Al2 Se4 Te1 (#87) by r2SCAN+D3(BJ) => calculated bandgap energy 1.7 eV
Ge2 Mo1 Si2 W1 (#8) by HSE12s+SOC => calculated bandgap energy 0.0 eV